Computed values

compound & symmetry & method & remark & formation enthalpy [eV per atom] & measured \\
\hline
Ga6AlN3As4 & R3m, rhombohedral & DFT-PBEsol & - & -0.16 & - \\
AlGa & Pm-3m, cubic & DFT-PBEsol & - & 0.07 & - \\
Sc4TiMnPt6 & P-3m1, trigonal & PET-OMat-S (machine-learned potential) & - & -0.99 & - \\
CdGaPSe & R3m, rhombohedral & RPA@r2SCAN & - & -0.54 & - \\
HfCuSiP & P4/nmm, tetragonal & DFT-r2SCAN & - & -0.71 & - \\
Zr5Tl & Cmmm & AM05 & doubtful: it includes the strain energy of another functional's geometry & -0.08 & - \\
Pt3PbSb2 & Cmcm, orthorhombic & DFT-PBEsol & - & -0.36 & - \\
GdNiBi2 & P4/nmm, tetragonal & DFT-r2SCAN & - & -0.50 & - \\
ScNi4Cu & F-43m & DFT (LDA) & doubtful: it includes the strain energy of another functional's geometry & -0.33 & - \\
Ru3Pt5 & Cmmm & DFT-PBEsol & - & 0.05 & - \\
2H-niobium disulfide & - & DFT (LDA) & - & -1.25 & NbS2 (phase not stated): formation enthalpy = -356 kJ/mol (298.15 K) \\
Ir3Si & Fm-3m & DFT-PBEsol & - & 0.23 & Ir3Si (I4/mcm): formation enthalpy = -36.7 kcal/mol (298 K) \\
TaNi6Ga & P4/mmm, tetragonal & DFT-HSE06 & doubtful: it includes the strain energy of another functional's geometry & -0.33 & - \\
YCu3B2 & P6/mmm & DFT-PBEsol & - & 0.00 & - \\
ZnAl2B6 & P63/mmc, hexagonal & DFT-PBEsol & - & 0.04 & - \\
InGaAl5As7 & R3m, rhombohedral & DFT (LDA) & doubtful: it includes the strain energy of another functional's geometry & -0.42 & - \\